{"compound": "non-crystalline In–Ga–Zn oxide with [In]:[Ga]:[Zn] = 2:1:1", "system": "O atom (bonded to 2 In and 1 Zn at 1.98 to 2.20 Å), pristine, quenched model 1", "method": "r2SCAN", "remark": "such values missed their lab check; a learned potential made the glass", "electric quadrupole coupling constant C_Q of the O-17 nucleus [MHz]": 1.86, "EFG asymmetry parameter η": 0.68}